Compound	Space group	System	Functional	Calculated E_gap [eV]	observed
Ga4AsP3	P-43m	-	HSE06@PBE	1.92	GaP0.75As0.25 (alloy, F-43m): band gap = 2.12 eV (300 K, indirect, single-crystal epitaxial film, optical measurement)
GaAl2PAs2	Imm2	-	HSE06	2.19	-
PbGe3SSe3	#6	-	HSE06@PBE	1.10	-
WSiC2	#160	-	rev-vdW-DF2	0.00	-
tantalum diphosphide (TaP2)	#12	(100) slab, 3.9-Å-thick slab	PBE	0.00	-
ordered MgSn0.25Ge0.25Si0.5N2	#1	-	HSE06@PBE	4.05	-
Li16TaNbP8O	#146	-	HSE06@PBE	2.49	-
ordered Mg0.75Zn0.25Se0.5S0.5	#65	-	WC	1.10	-